DFT results

GaRu$_4$Y$_4$ in C2/m, at the lattice parameters of Y$_4$Co$_4$Ga by r²SCAN -> DOS near E$_F$ (about ±0.2 eV) 0.942 states/eV per atom, isotropic shear modulus μ (Hill approximation) 34.14 GPa, Hill Young's modulus E$_H$ 92.96 GPa, Voigt-Reuss-Hill Poisson ratio ν$_{VRH}$ 0.362, speed of sound (longitudinal, polycrystalline) 4.413 km s⁻¹, transverse elastic wave velocity in the polycrystal 2.055 km s⁻¹
BiCu$_3$ in Pmmn by PET-OMat-S (machine-learned potential) (remark: without LO-TO splitting) -> highest optical phonon frequency at Γ 214 cm^-1
CuGeO$_3$ in P2$_1$/c by r²SCAN -> shortest O–X distance (X in the first shell) 1.790 Å, longest O bond length in the first coordination shell 2.099 Å
WTaS$_2$Se$_2$ in R3m by rev-vdW-DF2 -> DOS near E$_F$ (about ±0.2 eV) 0.442 states/eV per atom
antiperovskite SnBa$_3$O, under uniaxial strain of -1.5% in the [001] direction by r²SCAN (remark: without LO-TO splitting) -> highest optical phonon frequency at Γ 192 cm^-1
Pb$_3$Ge$_2$Sn in I$\bar{4}$m2 by AM05 -> mean atomic volume 34.5 Å³/atom
BiKBaTe$_3$ in P2$_1$/m by PET-MAD-S 1.6 (machine-learned potential) -> formation energy from the elements -1.18 eV per atom
HgSb$_2$SeSCl$_2$ in Cm, biaxially strained by -2% in the (100) plane by evGW0@r2SCAN -> theoretical bandgap energy 2.11 eV
CCl3F3Si in C2/m, +1.6% uniaxial strain along [100] by rVV10 -> m$_e$* 1.96 m0
Al$_2$Ir$_3$Nb in P4/mmm by r²SCAN -> c$_{33}$ 425.0 GPa, c$_{44}$ 161.3 GPa, Voigt-Reuss-Hill Poisson ratio ν$_{VRH}$ 0.268, speed of sound (longitudinal, polycrystalline) 5.701 km s⁻¹, transverse elastic wave velocity in the polycrystal 3.212 km s⁻¹, Θ$_D$ (elastic) 438.9 K
InSc$_2$B$_2$N$_5$ in P$\bar{1}$ by GGA-PBEsol -> formation energy from the elements -0.94 eV per atom
V3W4 in R-3 by PET-OMAD-S (machine-learned potential) -> mean atomic volume 14.5 Å³/atom